DFT results

(100) sulvanite-type copper vanadium selenide surface, top layer a half-occupied layer of Cu, then 2 Se / r²SCAN / outer atoms move out from slab middle (Cu) -0.31 Å